RPBE//r²SCAN+rVV10 run on HF/SiO2(0001) (α-quartz, 4.9 molecules nm⁻² adsorbed on the clean siloxane-bridged surface), removal of one surface atom as H2O(g), surface area of 1.44 nm² per cell (remark: not checked against measurements; a rebuilt layer, which a real surface needn't reach; an upper bound) finished: removal energy of the most easily removed site found, with surface species providing any ligands = 0.93 eV
LAK ΔSCF on r²SCAN geometries run on a-InGaO (In:Ga = 1:2), Ga atom (with a share of the trapped electrons; neighbours O at 1.78, 1.93 and 1.94 Å; nearest metal Ga at 2.39 Å; 2.5 Å from the defect) at an O vacancy holding one H (charge -1; as H on metal; the missing O was bonded to 3 Ga; nearest metals Ga at 1.9 Å, Ga at 2.2 Å, Ga at 2.5 Å, Ga at 2.5 Å and Ga at 2.9 Å) (remark: not checked against measurements; a learned potential made the glass; metals trap two of the electrons, and in HSE06 such forms are almost never as stable as charge +1; includes a lasting rearrangement of the glass; without the cell's charged background, about 0.2 eV higher per unit of positive charge) finished: EB(Ga 2p) − ⟨EB(Ga 2p, defect-free film)⟩ = -0.87 eV